Calculated properties

an isolated pair of neutral Kr and Rb atoms, lowest electronic state found, relative to the separate atoms by scalar-relativistic PBE0 (remark: not checked against measurements) -> E_int at R = 2.2 Å 4.154 eV, E_int at R = 2.4 Å 2.171 eV, E_int at R = 2.6 Å 1.130 eV, E_int at R = 2.8 Å 0.592 eV, E_int at R = 3 Å 0.317 eV, E_int at R = 3.25 Å 0.153 eV